DFT results

Formula	Case	Method	Remark	Isotropic ⁸⁹Y hyperfine coupling a [MHz]	Axial ⁸⁹Y hyperfine coupling b (A∥ = a + 2b) [MHz]
cubic Y2O3	Ge_Y–Ca_Y complex, charge +1, spin 1/2, on the Y site with 6 O at a mean 2.28 Å and the Y site with 6 O at a mean 2.28 Å, about C1 symmetry, nucleus: Y with 6 O at 2.24 to 2.36 Å, 4.95 Å from the atom with the most spin	r2SCAN on HSE06 geometries	the isotropic part lacks core polarization	-0.92	-0.86